Computed values

r²SCAN + Boltzmann transport with a constant relaxation time run on orthorhombic K3Au5In [#74], at the r2SCAN equilibrium geometry, lattice constants ordered a < c < b (remark: this method missed its lab check on Hall coefficients for a constant mean free path) finished: ordinary R_H (B ∥ a, B → 0, 295 K) = -17.6 ×10⁻¹⁰ m³/C, normal Hall coefficient at 295 K (low field along b, negative for n-type conduction) = -8.25 ×10⁻¹⁰ m³/C, 295 K low-field ordinary Hall coefficient (B along c, electrons negative, holes positive) = -0.319 ×10⁻¹⁰ m³/C, 295 K ordinary Hall coeff. (low field, avg. over directions, − for electrons, + for holes) = -8.72 ×10⁻¹⁰ m³/C
HSE06 (partly with r²SCAN force constants) + T-matrix and Boltzmann transport run on InP, arsenic substitutional on phosphorus (As_{P}), neutral charge state, defect density 1×10²⁰ cm⁻³ (remark: the same calculation in r2SCAN missed its lab check) finished: average rate of phonon scattering by defects at 0.5 THz = 0.0075 ns⁻¹, average rate of phonon scattering by defects at 1 THz = 0.19 ns⁻¹, average rate of phonon scattering by defects at 1.5 THz = 3.1 ns⁻¹, average rate of phonon scattering by defects at 2 THz = 18 ns⁻¹, average rate of phonon scattering by defects at 3 THz = 8.7 ns⁻¹
rev-vdW-DF2//r²SCAN+rVV10 run on bare Mo(110) slab, reaction Ru(tmm)(CO)3 → Ru(tmm)(CO)2* + CO* (Ru(tmm)(CO)3 = tricarbonyl(trimethylenemethane)ruthenium) at a full inhibitor layer of aniline (bound by aniline → C6H6N* + ½ H2; 2.6 per nm²), simulation cell cross-section 1.54 nm² (remark: not checked against measurements; the inhibitors move aside, over an unknown barrier) finished: reaction energy to the adsorbed products, relative to the separated reactants = 0.04 eV
HSE06-D3(BJ)//r²SCAN+rVV10 run on otherwise hydrogen-terminated Si(111) surface, reaction H2O(g) → OH* + H* (dissociative adsorption) at two neighbouring top atoms (bare Si and bare Si), periodic surface cell, 1.15 nm² (remark: not checked against measurements) finished: adsorption energy prior to reaction, negative for binding = -0.77 eV, energy change on going from the separated reactants to the product = -2.80 eV
scalar-relativistic PBE0 run on neon–arsenic neutral-atom pair in isolation, lowest electronic state found, head-on collision, vs. center-of-mass energy (remark: not checked against measurements) finished: closest-approach distance at 1000 eV = 0.4349 Å, closest-approach distance at 3000 eV = 0.2853 Å
transition-state theory on r²SCAN+rVV10 run on amorphous TiO2 with 4.1 OH per nm², reaction OH* + AcOH → OAc* + H2O (AcOH = acetic acid), 1.46 nm² cell, gas at 10 Pa (remark: this method missed its lab check on sticking probabilities; one patch of a glass that a learned potential made) finished: base-10 logarithm of the per-site net rate in s⁻¹ at 150 °C, assuming no competing reactions = 4.5, base-10 logarithm of the per-site net rate in s⁻¹ at 250 °C, assuming no competing reactions = 4.5, base-10 logarithm of the per-site net rate in s⁻¹ at 350 °C, assuming no competing reactions = 4.4, base-10 logarithm of the per-site net rate in s⁻¹ at 450 °C, assuming no competing reactions = 4.4
B2GP-PLYP-D3(BJ)//ωB97X-D3(BJ) run on gas-phase dissociative ionization e⁻ + MoO2Cl(OEt) → MoO2(OEt) + Cl⁺ + 2 e⁻ (remark: not checked against measurements) finished: thermochemical threshold at 0 K = 17.33 eV
DFT-LDA run on 4-layer stack of InSe in AbbA BccB CaaC AccA stacking, stacking written from the bottom layer up, anion sites capitalized (remark: not checked against measurements) finished: electrostatic potential offset of layer 2 relative to layer 1 (averaged over each layer's atoms, layers labelled from the bottom) = 5.8 mV, electrostatic potential offset of layer 3 relative to layer 2 (averaged over each layer's atoms, layers labelled from the bottom) = -15.2 mV, electrostatic potential offset of layer 4 relative to layer 3 (averaged over each layer's atoms, layers labelled from the bottom) = -17.8 mV
HSE run on C [Fd-3m], vacancy of C next to a vacancy of C, in its lowest form at each charge (remark: the spin is unsure; it may have changed its form) finished: thermodynamic transition level 0/-1 above the valence band edge for -2% biaxial strain on (001), in the most stable defect orientation = 2.411 eV
r²SCAN-D4/SMD//B3LYP-D4 with no outer waters run on aqueous conversion of [Ti(SO4)(H2O)5]²⁺ (pentagonal bipyramidal, singlet, ligand bound by 2 sulfuryl O) to [Ti(HSO4)(OH)(H2O)4]²⁺ (octahedral, singlet, ligand bound by 1 sulfuryl O, protonated at sulfuryl O), balanced by liquid water; ligand, in any protonation state: sulfate (remark: not checked against measurements) finished: standard Gibbs energy change (ΔG°, 25 °C) = 1.8 kJ mol⁻¹
B3LYP-D4/C-PCM with no outer waters run on [Zn(C7H6N2)(OH)(H2O)2]⁺ in aqueous solution, tetrahedral, singlet, ligand bound by 1 ring N, protonated at ring N; ligand, in any protonation state: benzimidazole finished: length of the O–H bond to the most positive H atom = 0.972 Å, ZPE correction = 476.5 kJ mol⁻¹, CN_Zn = 4
ωB97M(2)//PBE0-D3(BJ) run on the gas-phase reaction GeMe3(tBu) → GeHMe3 + Me2C=CH2 (remark: not checked against measurements) finished: ΔH‡ (298 K), one step = 406.7 kJ mol⁻¹
PBEsol ΔSCF on r²SCAN geometries run on 2H-MoS2 [#194], oxygen-phosphorus pair (O_{S}–P_{S}), 2H polytype, at the measured lattice, charge -1, atom: O with 3 Mo at 2.06 Å, part of the defect (remark: such values missed their lab check) finished: O 1s BE shift referenced to the oxygen-on-sulfur defect with charge 0 = -0.46 eV
ωB97M-V/SMD//B3LYP-D4 with 12 explicit outer waters plus a DLPNO-CCSD(T) correction found without them run on acid ionization [Sb(C6H4O2)(OH)(H2O)](aq) ⇌ H⁺(aq) + [Sb(C6H4O2)(OH)2]⁻(aq), ligand, in any protonation state: catecholate (remark: the same calculation in ωB97M-V/SMD missed its lab check; the method's mean absolute error on like measurements is 1.9 log units) finished: pK_a at 25 °C = 6.9
r²SCAN run on amorphous In-Ga-Zn oxide (In:Ga:Zn = 1:3:2), In atom (bonded to 6 O; 3.85 Å from the defect) at an O vacancy holding two H (charge 0; as two H on metals; the missing O was bonded to 1 Ga and 3 Zn; nearest metals Ga at 1.8 Å, Zn at 2.0 Å, Zn at 2.2 Å, Zn at 2.2 Å and Ga at 3.0 Å) (remark: such values missed their lab check, which had only other elements; a learned potential made the glass; the sign means little, as η is near 1) finished: QCC C_Q for In-115 = -284 MHz, EFG tensor asymmetry = 0.92
r²SCAN+rVV10 run on H-containing amorphous SiOCN (11 at.% H, simulated as Si40O40N18C10H14), reaction Si-N + NH3 → Si-NH2 + H-N of one molecule with one Si-N bond, at one 1.75 Å bond picked for a low transition state and for a low product, with the attacked Si bonded to 2 O and 2 N, and the leaving N to 3 Si at angles of 125° and 126° to the bond, at the transition state (remark: the glass is a bond-switching model) finished: imaginary-mode wavenumber with the rest of the host held rigid = 796 cm^-1, separation between the Si under attack and the departing N = 2.62 Å, d(Si–N) between the attacked atom and the N from the molecule = 1.81 Å, distance between the attacking molecule's nitrogen and the transferring hydrogen = 1.20 Å, r(leaving N···transferred H) = 1.52 Å
ωB97M-V/SMD//B3LYP-D4 run on intermediate in the aqueous cleavage of the Ge-O bond of GeH3-OH by H2O2 (keeping its O-O bond), 3 further explicit waters, etchant at 1 mol/L, associative path; at this point: adduct finished: Ge-O WBO (bond to leaving group) = 0.17, IAO-derived charge of the germanium center = 0.78 e, IAO atomic charge on the departing O atom = -0.77 e
r²SCAN-D4//ωB97X-D3(BJ) run on gas-phase DEA reaction e⁻ + ZrF → Zr + F⁻ (remark: not checked against measurements; a ground state's spin is unsure; an atom's spin-orbit lowering may be too small) finished: thermochemical threshold at 0 K = 3.21 eV
r²SCAN ΔSCF run on cubic Y2O3, nitrogen-vacancy pair (N_{O}–V_{O}), charge +1, atom: N with 4 Y at 2.17 to 2.47 Å, part of the defect (remark: such values missed their lab check) finished: N 1s BE shift referenced to the nitrogen-on-oxygen defect with charge -1 = 0.88 eV, initial-state term of ΔE_B(N 1s) (reference: N on the O site, defect charge -1) = 1.08 eV, core-hole screening contribution to the N 1s binding-energy shift with respect to substitutional N_O with charge -1 = -0.20 eV
scalar-relativistic LDA run on sodium–argon neutral-atom pair in isolation, pair energy minus the sum of the isolated-atom energies, lowest state found (remark: not checked against measurements) finished: interatomic potential energy U(r) at r = 1.5 Å = 9.582 eV, interatomic potential energy U(r) at r = 1.6 Å = 6.458 eV, interatomic potential energy U(r) at r = 1.8 Å = 2.887 eV, interatomic potential energy U(r) at r = 2 Å = 1.280 eV, interatomic potential energy U(r) at r = 2.2 Å = 0.570 eV, interatomic potential energy U(r) at r = 2.4 Å = 0.257 eV
PBEsol + Boltzmann transport with a constant relaxation time run on rhombohedral Zr3Al4C6 [#166], r²SCAN geometry (remark: the same calculation in r2SCAN missed its lab check on Hall coefficients for a constant mean free path; a component's sign depends on the scattering that is assumed; may not be converged; so anisotropic that a polycrystal's value can lie far from the mean) finished: ordinary R_H (B ∥ a, B → 0, 295 K) = 0.128 ×10⁻¹⁰ m³/C, 295 K low-field ordinary Hall coefficient (B along c, electrons negative, holes positive) = -0.774 ×10⁻¹⁰ m³/C, 295 K ordinary Hall coeff. (low field, avg. over directions, − for electrons, + for holes) = -0.173 ×10⁻¹⁰ m³/C
PBE0-D3(BJ) run on the gas-phase reaction PMe2(OMe) → PMe2 + OMe (remark: not checked against measurements) finished: bond dissociation enthalpy, ΔH_298 = 328.8 kJ mol⁻¹, entropy of reaction at 298 K and 1 bar = 165 J/(mol K)
optB88-vdW//rev-vdW-DF2 run on Co–ring bond cleavage in Co(cyclo[CCHCHCHCH])(CO)2* yielding Co(CO)2* and cyclo[CCHCHCHCH]* on an Al/Co-terminated CoAl(110) slab (remark: this method puts whole depositions too far uphill) finished: ΔE_rxn (species adsorbed separately) = 0.58 eV
transition-state theory on rev-vdW-DF2//r²SCAN+rVV10 run on model of the native oxide film on cobalt, wurtzite CoO(0001) with bridging OH at a surface density of 5.7 nm⁻², reaction C5H7O2* + H2 → Hacac + H* at a full inhibitor layer of acetylacetone (enol) (bound by Hacac + OH* → C5H7O2* + H2O; 2.8 per nm²), 10 Pa gas pressure, 1.40 nm² cell (remark: r2SCAN+rVV10 missed its lab check on layers' densities and losses; a higher saddle may lie on the way; this method nearly closes the oxide's gap) finished: E_a(from adsorbed state, 250 °C) in the Arrhenius rate law = 1.14 eV, lg(k/s⁻¹) for the reaction starting from the adsorbed state, 250 °C = 0.8, log10 k_r (reverse reaction, k_r in s⁻¹) at 250 °C = 11.7, log10 of the reaction probability at 250 °C = -12.6